Computed values

crystal  system  method  remark  result
Pca2₁ HfO2 with 6.25% Sn on the cation sites  (001) thin film under -2% epitaxial strain, equal biaxial, one Hf30Sn2O64 SQS supercell, single-domain, Cartesian 1 along the longest lattice vector of the polar cell, 3 along +P with fluorite as the zero of polarization  DFT-PBEsol  not checked against measurements  elastic constant C11 449 GPa; elastic constant C22 405 GPa; elastic constant C33 418 GPa; elastic constant C23 150 GPa; elastic constant C13 139 GPa; elastic constant C12 197 GPa
methylated amorphous SiO2 (a model of SiOCH), with 2.8 Si-CH3 and 1.4 OH per nm²  RuO4 adsorbed on a full inhibitor layer of butyltrihydroxysilane (bound by Si(nBu)(OH)3 → SiC4H11O3* + H*; 2.8 per nm²), 1.45 nm² cell  optB88-vdW//r2SCAN+rVV10  not checked against measurements; one patch of a glass that a learned potential made; the slab may have a lower form  molecular adsorption energy (negative if bound) -0.60 eV